DFT results

crystal & theory & remark & ΔE$_{ads}$ from the free atom (negative = exothermic) [eV] \\
\hline
a single Mo adatom on one layer of pseudomorphic Zn on Cu(100) & RPBE & the same calculation in r2SCAN+rVV10 missed its lab check on metal adatoms; the adatom is metastable, as it's lower once it enters or rearranges the surface; the adatom is partly embedded, or the surface buckles under it; the added element's arrangement is assumed & -2.334 \\